Computed values

PdPt$_3$GeSi [Pmma] by PBEsol => density of electronic states g(E) within roughly 0.4 eV on either side of the Fermi level 0.439 states/eV per atom
Ca$_4$PSbO [I4mm], using the Ca$_4$AsSbO cell parameters by PBEsol => mean nearest-neighbor separation 2.578 Å, average distance from the P site to its 9 nearest neighbors 3.116 Å
ZrHfPd$_2$Si$_4$ [Pm] by PBEsol => atomic volume 16 Å^3/atom
8H-ZnS [P63mc], -1% biaxial strain in the (0001) plane by PBE => effective mass of electrons 0.17 mₑ [lab value: unstrained ZnS (phase not stated): electron mass = 0.28 m_e (at Γ)]